First-principles data

ScGaAlN3 in P3m1, (11-20) surface, 6.4 Å film by DFT-PBEsol => conduction band minimum below the vacuum level 2.74 eV
MgZnSSe in R3m, (11-20) surface, 6.0 Å film by DFT-PBE => conduction band minimum below the vacuum level 3.52 eV
HgZnS2 in P3m1, (11-20) surface, 8.0 Å film by rev-vdW-DF2 => conduction band minimum below the vacuum level 4.66 eV
GaSe in P6̄m2, two-dimensional (2D) nanosheet, thickness 1 layer by HSE06@PBE => conduction band minimum below the vacuum level 3.43 eV [experiment: GaSe (phase not stated): electron affinity = 3.35 eV]